First-principles data

formula & system & functional & remark & ⁶⁷Zn quadrupolar coupling constant C_Q [MHz] \\
\hline
amorphous Ga-Zn oxide (Ga:Zn = 1:5) & Zn atom (bonded to 4 O; 2.46 Å from the defect) at interstitial H (charge -1; as a hydroxyl; nearest metals Zn at 2.4 Å, Zn at 2.4 Å, Zn at 2.5 Å, Ga at 2.6 Å and Zn at 2.8 Å) & LAK on r2SCAN geometries & such values missed their lab check; a learned potential made the glass; metals trap two of the electrons, and in HSE06 such forms are almost never as stable as charge +1 & -22.0 \\